{"formula": "Al4 Co1 Gd2 Ge2", "sg": "I4/mmm", "case": "(001) facet, 9.7 Å thick", "xc": "hybrid DFT (HSE06)", "net magnetic moment [μB/atom]": 1.63}